r2SCAN+rVV10 run on Si(100)-2×1 with the dangling bond of every dimer atom saturated by one F, etch step (*O)(*Si)(*SiF)SiF + F2(g) → (*O)(*SiF)SiF2 + *SiF (F2 breaking the Si-Si back bond; O inserted in one of its back bonds), simulation cell of 1.18 nm² finished: length of the new Si-F bond in the product (shorter of two) = 1.58 Å, length of the new Si-F bond in the product (longer of two) = 1.62 Å